{"compound": "silicon (100)-(2×1) with a single chlorine on each dimer atom", "system": "etch step Cl2(g) → Cl (held as an anion, near the surface but with no covalent bond to it) + Cl (on the site's own Si and its neighbour Si), with the surface's Si-Si (the named bond) parted (the first reaction of Cl2 near the Si-Si dimer bond of (*Ge)2(*SiCl)SiCl; Ge in place of two of the site's Si neighbours), 1.18 nm² cell", "method": "r2SCAN+rVV10", "ZPVE correction to the activation barrier from the adsorbed state [eV]": -0.01, "ZPE correction to the transition-state energy (vs. separated reactants) [eV]": 0.00, "zero-point vibrational energy correction to the adsorption energy before reaction [eV]": 0.01, "zero-point vibrational energy correction to the reaction energy, separated reactants to product [eV]": 0.03}
{"compound": "amorphous In-Ga-O with In:Ga = 1:2", "system": "Ga atom (bonded to 6 O; to 5 O without the defect; 4.00 Å from the defect) at an O vacancy holding two H (charge +2; as one H on metal and a hydroxyl; the missing O was bonded to 1 In and 2 Ga; nearest metals Ga at 1.8 Å, In at 2.1 Å, Ga at 2.2 Å, In at 3.3 Å and Ga at 3.6 Å)", "method": "DFT-r2SCAN", "remark": "such values missed their lab check; a learned potential made the glass; the structure isn't a minimum in HSE06", "quadrupole interaction constant C_Q of the ⁷¹Ga nucleus [MHz]": -8.7, "EFG tensor asymmetry": 0.85}
{"compound": "gas-phase electron-impact dissociative ionization TiCl₂Br + e⁻ → Br⁺ + TiCl₂ + 2e⁻", "method": "PBE0-D3(BJ)//ωB97X-D3(BJ)", "remark": "not checked against measurements", "thermodynamic threshold energy at 0 K [eV]": 15.56}
{"compound": "hydrolysis of the Si–N bond in the silicon nitride cluster model Si(NH₂)(OH)₂-NH₂ by water in aqueous solution", "system": "3 further explicit waters, in pure water, associative path", "method": "ωB97M-V/C-PCM//B3LYP-D4", "remark": "this method missed its lab check; ωB97M-V's Si-N barriers are far below those from measured etch rates", "largest free energy barrier at 25 °C measured from the reactants or any preceding minimum [kJ/mol]": 62.4, "per-bond log10 TST rate (rate in s⁻¹) in water alone at T = 25 °C": 1.9}
{"compound": "ruthenium (Ru)", "space_group": "P6₃/mmc, no. 194", "system": "[0001]-oriented step edge on the (10-10) face, unreconstructed, terrace ending in a close pair of planes, one layer high, from the vicinal (2-1-10) surface with terraces 4.0 Å wide, lowest-energy edge termination in PBEsol, whose least coordinated atom is Ru with 7 neighbours", "method": "r2SCAN+rVV10 on rescaled PBEsol geometries", "remark": "this method missed its lab check; run without spin, though a magnetic state lies lower", "step energy per repeat unit along the edge [meV]": 1173, "step energy per unit length [meV/Å]": 275.7}
{"compound": "La-substituted wurtzite AlN (16.7% cation-site substitution)", "system": "(0001) film at 0% biaxial strain, one quasi-random Al40La8N48 cell, uniform polarization reversal through the layered hexagonal structure", "method": "r2SCAN+rVV10", "V‡ per cation site [Å^3]": 23.65, "axial ratio c/a at the transition state": 1.598, "theoretical bandgap (at the transition state) [eV]": 2.15}
{"compound": "amorphous SiO2 with 4.1 OH per nm²", "system": "band of the antisymmetric C-H stretch of CH3 bonded to Si (6 modes per cell) at the reacting site after the step O-H* + SiMe3(OEt) → O-SiMe3* + EtOH, 1.5 nm² cell", "method": "r2SCAN+rVV10", "remark": "such values missed their lab check in r2SCAN+rVV10; one small patch, and a learned potential made the glass; the product may have lower forms", "harmonic wave number of the lowest-energy mode in the band [cm-1]": 3093, "upper end of the band's harmonic frequency range [cm-1]": 3114}
{"compound": "germanium (100) surface in the 2×1 reconstruction with one hydrogen atom at each end of every dimer", "system": "etch step (*Ge)GeF3 + HF(g) + HF(g) → *GeH + GeF4(g) + HF(g) (HF breaking the last Ge-Ge back bond, with a second HF as the proton's relay; once the site has reacted with 2 HF), 1.28 nm² cell", "method": "r2SCAN+rVV10", "remark": "other bonds change too; the saddle covers only part of the step", "change in zero-point energy from the adsorbed reactant to the transition state [eV]": -0.19, "zero-point energy correction to the TS energy with respect to the isolated reactants [eV]": -0.02}
{"compound": "cleavage of chlorine from surface-bound AlH(CH₃)₂Cl, with AlH(CH₃)₂ and Cl both staying adsorbed, on Al₃Ti(110) terminated by aluminum", "method": "rev-vdW-DF2", "remark": "this method missed its lab check", "activation energy (E_a) relative to the adsorbed reactant state [eV]": 0.21}
{"compound": "gas-phase reaction PtCl4 → PtCl3 + Cl", "method": "a collision-limit estimate on ωB97M-V//PBE0-D3(BJ)", "remark": "not checked against measurements; the functionals disagree widely", "common logarithm of an upper bound on the high-pressure-limit rate constant in s⁻¹ at 200 °C": -0.8, "common logarithm of an upper bound on the high-pressure-limit rate constant in s⁻¹ at 300 °C": 2.3, "common logarithm of an upper bound on the high-pressure-limit rate constant in s⁻¹ at 400 °C": 4.5}
{"compound": "molybdenum interstitial in amorphous Cu₅₀Ta₅₀", "system": "relaxed from the largest voids, mean over sites", "method": "RPBE on r2SCAN geometries", "remark": "not checked against measurements; a learned potential made the glass", "solution energy relative to bulk Mo [eV]": 1.05, "E_sol at the TS of the minimum-barrier hop (vs. bulk Mo) [eV]": 1.92}
{"compound": "gas-phase dissociation MoPhF5 → MoF5 + Ph", "method": "r2SCAN-D4//ωB97X-D3(BJ)", "remark": "not checked against measurements", "bond strength (BDE, 0 K) [eV]": 1.65}
{"compound": "B interstitial at the coincidence-site-lattice interface between RhAl(110) and O-terminated α-SiO₂(0001) (quartz)", "system": "one solute atom per 1.25 nm², matched at 10:6 surface cells, rotated by 0°, SiO2 strained by 0.9% and -1.1%", "method": "RPBE", "remark": "the same calculation in r2SCAN missed its lab check; an idealized interface, with no sites tried inside the SiO2; the partner has distorted; a lower structure may exist; the conductor would break within itself first; the fracture surfaces are metastable; the bare oxygen-rich face may have a lower form", "Δ(2γ_int) per solute atom in the Rice-Wang model, solute on the RhAl fracture surface (negative = embrittling) [eV]": 0.05}
{"compound": "β-Si₃N₄(0001) surface terminated with 6.0 NH₂ and 6.0 NH per nm²", "system": "band of the N-H stretch of weakly hydrogen-bonded NH bonded to two Si (one mode per cell) at the reacting site before the step N-H* + SiMe3Cl → N-SiMe2Cl* + CH4, 1.5 nm² cell", "method": "r2SCAN+rVV10", "average length of the stretching bonds [Å]": 1.021, "Cartesian spring constant between the bonded atoms along the internuclear axis [eV/Å²]": 38.1, "length of the H···N hydrogen bond [Å]": 2.24}
{"compound": "germanium–fluorine bond cleavage in Ge(OH)₃-F by HCl under aqueous conditions", "system": "3 further explicit waters, etchant at 1 mol/L, its parts already together, associative path", "method": "DLPNO-CCSD(T)/CBS//B3LYP-D4 plus ωB97M-V/SMD solvation", "remark": "this method missed its lab check", "Gibbs free energy of the reactant complex relative to the separated reactants at 25 °C [kJ/mol]": 14.3, "Gibbs energy of activation Δ‡G for TS1 measured from the isolated reactants (formation of the Ge-Cl bond, 25 °C) [kJ/mol]": 21.6, "relative Gibbs energy of the intermediate adduct (25 °C, separated reactants taken as zero) [kJ/mol]": 14.5, "ΔG_TS2 (Ge-F breaking + H transfer, T = 25 °C, relative to the free reactants) [kJ/mol]": 35.6, "product-complex free energy at 25 °C, referenced to the free reactants [kJ/mol]": 9.8}
{"compound": "the aqueous cleavage of the B-N bond of B(NH2)(OH)-NHB(NH2)2 (a cluster model of boron nitride) by OH⁻", "system": "3 further explicit waters, etchant at 1 mol/L, associative path", "method": "ωB97M-V/SMD//B3LYP-D4", "remark": "this method missed its lab check", "electronic energy of the product complex relative to the isolated reactants [kJ/mol]": -78.2}
{"compound": "gaseous TiF2(OH)2", "system": "name: difluorodihydroxotitanium", "method": "binary-encounter-Bethe (BEB) theory on Hartree-Fock orbitals with an ωB97M-V threshold", "remark": "not checked against measurements; Hartree-Fock's electronic state may differ from DFT's", "total ionization cross section at an incident electron energy of 15 eV [Å²]": 0.261, "total ionization cross section at an incident electron energy of 20 eV [Å²]": 1.34, "total ionization cross section at an incident electron energy of 30 eV [Å²]": 3.90, "total ionization cross section at an incident electron energy of 50 eV [Å²]": 6.53, "total ionization cross section at an incident electron energy of 70 eV [Å²]": 7.65, "total ionization cross section at an incident electron energy of 100 eV [Å²]": 8.16}
{"compound": "the reaction HN(CH3)2* → N(CH3)2* + H* on Si/Ti-terminated C54-TiSi2(131) (axes a < b < c)", "method": "optB88-vdW//rev-vdW-DF2", "remark": "not checked against measurements", "reaction energy with each species adsorbed separately [eV]": 0.22}
{"compound": "reaction CNH* → CN* + H* on Al/Ni-terminated NiAl(110) precovered with 6.4 CN per nm²", "system": "0.94 nm² cell", "method": "harmonic transition-state theory on rev-vdW-DF2", "remark": "this method missed its lab check on clean surfaces' barriers; the layer rearranges into a higher form than its reference, and a lower one may exist", "log10 of the rate constant of the forward reaction in s⁻¹ at 200 °C": -2.3, "log10 of the rate constant of the forward reaction in s⁻¹ at 300 °C": 0.3, "log10 of the rate constant of the forward reaction in s⁻¹ at 400 °C": 2.1, "base-10 logarithm of the per-site reverse rate constant in s⁻¹ at 300 °C and unit coverages": 3.2}
{"compound": "bare Mo(110) slab", "system": "trimethylaluminium adsorbed, 1.12 nm² cell", "method": "RPBE//r2SCAN+rVV10", "remark": "not checked against measurements; a lower, reacted state exists", "ΔE_ads for the molecularly adsorbed state (negative = stable) [eV]": -0.56}
{"compound": "adsorbed SiH(CH₃)₃ on Ni(111)", "method": "detailed balance with unit sticking on optB88-vdW//rev-vdW-DF2", "remark": "the same calculation in rev-vdW-DF2 missed its lab check on binding energies", "common logarithm of the desorption rate coefficient k_des in s⁻¹ at 200 °C": 9.7, "common logarithm of the desorption rate coefficient k_des in s⁻¹ at 300 °C": 10.6, "common logarithm of the desorption rate coefficient k_des in s⁻¹ at 400 °C": 11.2}
{"compound": "a-HfO₂ with a surface OH coverage of 6.7 per nm²", "system": "reaction MoO2Cl2 → MoO2Cl* + Cl* at a full inhibitor layer of (dimethylamino)trimethylsilane (bound by SiMe3(NMe2) + H* → SiC3H9* + C2H7N; 2.5 per nm²), less one molecule per cell,, 1.19 nm² cell", "method": "rev-vdW-DF2//r2SCAN+rVV10", "remark": "not checked against measurements; from a constrained structure, not a true saddle; one patch of a glass that a learned potential made", "transition-state energy referenced to the reactants at infinite separation [eV]": -1.33, "ΔE‡ shift of the TS level by the inhibitor (inhibited − uninhibited, best site on each) [eV]": 0.02}
{"compound": "wurtzite Zn0.67Mg0.33O with uncompensated vacancies on 2.08% of the O sites", "system": "stress-free, one quasi-random Zn32Mg16O47 cell, lowest unconstrained path found for polarization reversal in 48 formula units", "method": "DFT-r2SCAN", "remark": "not checked against measurements; its saddle is one of uniform reversal", "polarisation switching barrier [meV per formula unit]": 60.3}
{"compound": "polar orthorhombic (Pca21) ZrO2 with Ca on 3.12% of the cation sites and compensating vacancies on 1.56% of the O sites", "system": "(001) film at +3% biaxial strain, one quasi-random Zr31CaO63 cell", "method": "DFT (LDA)", "remark": "not checked against measurements", "direction-averaged clamped-strain static permittivity": 28.2, "ε_zz^S (static, z along the film normal)": 29.2, "mean electronic dielectric constant": 5.42, "κ along the long axis a (static, fixed strain)": 23.2, "static dielectric constant along b at fixed strain": 32.0, "ε_33^S (static, polar axis c)": 29.2}
{"compound": "Mo3Al", "space_group": "Pm-3n", "system": "Al on Mo's site", "method": "PBEsol + dilute-defect thermodynamics", "remark": "not checked against measurements", "effective formation energy at 300 °C in the stoichiometric crystal [eV]": 1.35, "apparent activation energy of defect formation at 300 °C for a 0.2 at.% Al excess [eV]": 0.00, "apparent activation energy of defect formation at 300 °C for a 0.2 at.% Mo excess [eV]": 2.70}
{"compound": "gaseous Ir(CO)2(NO)⁺", "system": "doublet, cation of: dicarbonyl(nitrosyl)iridium", "method": "ωB97X-D3(BJ)", "maximum net Hirshfeld spin population (α − β) on one metal-bound CO": 0.05, "Hirshfeld spin population on the nitrosyl ligand": 0.78}
{"compound": "4H-SiC", "space_group": "P63mc", "system": "Si on C's site, in its lowest form at each charge", "method": "DFT-r2SCAN", "remark": "not checked against measurements", "lowest eigenvalue of the elastic dipole tensor in charge state 0 (positive for lattice expansion) [eV]": 22.2, "median of the three elastic dipole tensor eigenvalues for the defect with charge 0 (positive when the crystal tends to expand) [eV]": 22.2, "P_1 in the 0 charge state (elastic dipole principal values ordered P_1 ≥ P_2 ≥ P_3, positive for dilatation of the crystal) [eV]": 22.5}
{"compound": "the aqueous cleavage of the Si-N bond of Si(OH)2-NH in the ring Si(OH)2NH(SiH2NH)3 (a cluster model of silicon nitride) by HF with H3O⁺", "system": "3 further explicit waters, etchant at 1 mol/L, its parts already together, associative path", "method": "LC-ωPBE-D3(BJ)/SMD//B3LYP-D4", "remark": "this method missed its lab check", "Gibbs free energy of the reactant complex relative to the separated reactants at 25 °C [kJ/mol]": 8.9, "ΔG at 25 °C from the separated reactants to the first transition state (Si–F bond formation with hydrogen transfer) [kJ/mol]": 27.7, "relative Gibbs energy of the intermediate adduct (25 °C, separated reactants taken as zero) [kJ/mol]": -11.2, "ΔG(isolated reactants → transition state 2) for cleavage of the Si–N bond at 25 °C [kJ/mol]": -0.8, "product-complex free energy at 25 °C, referenced to the free reactants [kJ/mol]": -67.0}
{"compound": "near-interfacial V_O in an amorphous Al₂O₃/SiO₂ bilayer, both layers amorphous", "system": "5.2 Å into the amorphous Al2O3 from interface 1, at a site bonded to 4 Al", "method": "DFT-HSE06", "remark": "one site in one model; a metastable level; the glass itself may hold the carrier; a nearby site is lower; a lower state of another sort isn't counted; includes a wider rearrangement of the stack; not converged with the cell's size; a lower structure may be missing; this method missed its lab check", "(+2/+1) charge transition level above the a-Al₂O₃ VBM [eV]": 4.70, "E_C − E_t (+2/+1, a-Al₂O₃) [eV]": 0.74, "(+2/+1) charge transition level above the a-SiO₂ VBM [eV]": 5.21, "E_C − E_t (+2/+1, a-SiO₂) [eV]": 2.26}
{"compound": "isolated gold atom on a free-standing hexagonal BN monolayer with a single nitrogen vacancy", "system": "at the transition state for passing through", "method": "r2SCAN+rVV10", "E_def of the sheet [eV]": 5.10}
{"compound": "amorphous In-Ga-O with In:Ga = 1:5", "system": "H atom (neighbours Ga at 1.59 Å (which has 3 O), Ga at 2.09 Å (4 O); nearest O at 2.41 and 2.68 Å) at an O vacancy holding one H (charge +1; as H on metal; the missing O was bonded to 3 Ga; nearest metals Ga at 1.8 Å, Ga at 2.2 Å, Ga at 2.3 Å, Ga at 2.8 Å and Ga at 3.4 Å)", "method": "HSE06 on r2SCAN geometries", "remark": "such values missed their lab check, which had only other elements; a learned potential made the glass", "²H NMR quadrupolar coupling parameter C_Q [MHz]": 0.084, "EFG tensor asymmetry": 0.12}
{"compound": "the reactant complex of the gas-phase oxidative addition MoCp(CO)(NO) + SiH2Cl2 → Mo(SiH2Cl)CpCl(CO)(NO)", "system": "singlet", "method": "r2SCAN-D4//ωB97X-D3(BJ) (ωB97X-V for some structures)", "remark": "not checked against measurements", "H_rel (298 K, separated reactants as zero) [kJ/mol]": -176.5}